First-principles data

LDA run on CH6BF4N3 (No. 160) finished: electron effective mass = 0.85 m0
HSE06 run on rock-salt ZnO, -0.5% [111] uniaxial strain finished: electron effective mass = 0.23 m0; vs expt.: unstrained ZnO (P63mc): electron mass 0.27 m_e (mean value)
LDA run on Cu2HgTiS4 (I-42m) (remark: doubtful: the gap is so narrow that the bands may be inverted) finished: electron effective mass = 0.63 m0
LDA run on Ca2SeF2 (No. 164), in the Ca2SF2 lattice finished: electron effective mass = 0.63 m0
rev-vdW-DF2 run on SbGaS2Se (No. 36) finished: electron effective mass = 0.54 m0
r²SCAN+rVV10 run on CBr2O4 (No. 33) finished: electron effective mass = 2.61 m0
WC run on Pb6S2SeTe3 (No. 12) (remark: doubtful) finished: electron effective mass = 0.12 m0
r²SCAN run on HgPb3Te4 (No. 1), P1 atomic arrangement with 46% mixed pairs finished: electron effective mass = 0.25 m0
r²SCAN run on Al4In2P5Sb (No. 156) finished: electron effective mass = 0.37 m0
MS2 run on SiGe (I-4) (remark: doubtful) finished: electron effective mass = 0.26 m0
vdW-DF-cx run on NbMn2MgO6 (No. 1) finished: electron effective mass = 2.64 m0
r²SCAN run on BaSrGa2H10 (Imm2) finished: electron effective mass = 0.36 m0
LDA run on C2N4O4S3 (No. 15), -1% (001) biaxial strain finished: electron effective mass = 3.10 m0
LDA run on Ca2AsI (P3m1), +3.38% shear strain between [0001] and [1-100] (remark: doubtful) finished: electron effective mass = 0.69 m0
LDA run on InAl5Sb6 (Pm) (remark: doubtful: the result may have an error that comes from the set-up or the analysis) finished: electron effective mass = 0.15 m0
LDA run on ordered Na0.5Li0.5GeCl3 (No. 146) finished: electron effective mass = 0.91 m0
LAK run on ordered Sr0.5Ca0.5PdO3 (No. 38), under uniaxial strain of -2.4% in the [010] direction, other dimensions fixed (remark: doubtful) finished: electron effective mass = 1.37 m0
optB88-vdW run on C18H10Cl2O2S2 (P-1) (remark: doubtful) finished: electron effective mass = 5.86 m0
HSE06 run on anticotunnite Li2O, under 8 GPa (remark: doubtful: two programs disagree under PBEsol) finished: electron effective mass = 0.87 m0
r²SCAN+D3(BJ) run on NaLiV2Se3S (C2/m), +3% biaxial strain in the (001) plane, other dimensions held finished: electron effective mass = 0.89 m0
GGA-PBEsol run on AuBSe2 (I-42d) finished: electron effective mass = 0.08 m0
SOGGA run on Al3Sc2BN6 (No. 146), +2% (0001) biaxial strain finished: electron effective mass = 1.11 m0
HISS run on Mn2GeCl6 (No. 12) (remark: doubtful) finished: electron effective mass = 0.88 m0
TASK run on CBrAs (No. 160), -1.5% (0001) biaxial strain (remark: doubtful) finished: electron effective mass = 2.90 m0
LAK run on Pb3Ge5Se2Te6 (Cm) finished: electron effective mass = 0.42 m0
GGA-PBEsol run on SnSeO (No. 144) finished: electron effective mass = 0.23 m0
LDA run on Ga2STe2 (No. 44), -0.75% (100) biaxial strain finished: electron effective mass = 0.14 m0
HSE06 run on Ga3Ca3Si2SbO14 (No. 150) finished: electron effective mass = 0.44 m0
SCAN+rVV10 run on C8H12N4 (No. 2) finished: electron effective mass = 3.68 m0
r²SCAN+D4 run on PN2Cl5 (No. 1) (remark: doubtful) finished: electron effective mass = 3.32 m0
LDA+SOC run on NbNaS2 (No. 187), -1% (0001) biaxial strain finished: electron effective mass = 0.49 m0
GGA-PBEsol run on LuCd2SbO6 (No. 12), in the Ca2LuSbO6 lattice finished: electron effective mass = 0.22 m0